formula; symmetry; case; functional; result
P-AlTi₃C; -; titanium-site scandium, substituted fraction x = 1/24; r2SCAN+D3(BJ); N(E) within ~0.4 eV of EF 0.604 states/eV per atom
PtNaRbAs₂; C2/c; neutral lithium at an interstitial site, 30-atom cell, chemical potentials of the pure elements; r2SCAN meta-GGA; ΔEf 0.7 eV
RhCo₂Nb₃; Cm; -; DFT (PBEsol); "N(E) within ~0.4 eV of EF 1.073 states/eV per atom; energy of mixing ΔE_mix (reference states: NbRh and NbCo, both in space group P2/m) 20.13 meV per atom"
MoTaS₄; P-6m2; sulfur-site arsenic (next to 3 Mo), substituted fraction x = 1/16; r2SCAN+rVV10; N(E) within ~0.4 eV of EF 0.483 states/eV per atom